Simulation summary

Co8Ti3W (space group R3m) | SevenNet-l3i5 (machine-learned potential) | formation energy: -0.30 eV per atom
Co3Ru2Si10 (space group R-3m) | GGA-PBEsol | formation energy: -0.48 eV per atom
ferroelectric sodium nitrite | MACE-MPA-0+D3(BJ) (machine-learned potential) | formation energy: -1.09 eV per atom; vs expt.: formation enthalpy = -85.06 kcal/mol
Se3TeW2 (space group P-6m2), P3m1 chemical order, 15% hetero-pairs | LDA (remark: doubtful: it includes the strain energy of another functional's geometry) | formation energy: -0.46 eV per atom
Hf2O8TiZr (space group I-42m) | GGA-PBEsol | formation energy: -3.48 eV per atom
NbSe6Ti2 (space group C2/m) | PBE+D3(BJ) | formation energy: -1.02 eV per atom
Co4GeSi (space group P-6m2) | AM05 (remark: doubtful: it includes the strain energy of another functional's geometry) | formation energy: -0.32 eV per atom
InGa5As6 (space group Cm) | MACE-MPA-0 (machine-learned potential) | formation energy: -0.32 eV per atom
CdCoO7Ta2 (space group Ima2) | PBE+U | formation energy: -2.59 eV per atom
HfN6Zr5 (space group C2/m) | PET-MAD-S 1.6 (machine-learned potential) | formation energy: -1.97 eV per atom
Ag2Cl6Li (space group P321) | GGA-PBEsol | formation energy: -0.60 eV per atom
AsBiO4 (space group Cmcm) | GGA-PBE | formation energy: -1.27 eV per atom; vs expt.: AsBiO4 (phase not stated): formation enthalpy = -795.21 kJ/mol (298.15 K)